Calculated properties

Task: estimate the ωB97X-D3(BJ) result for gaseous NbF4(OtBu)⁻ (doublet, anion of: (tert-butoxo)tetrafluoroniobium).
Answer: shortest Nb-F distance (center to ligand) 1.908 Å, longest Nb-F distance (center to ligand) 2.008 Å, Nb-O distance 1.940 Å, smallest F-Nb-F angle 89 degrees, largest F-Nb-F angle 176 degrees and smallest F-Nb-O angle 91 degrees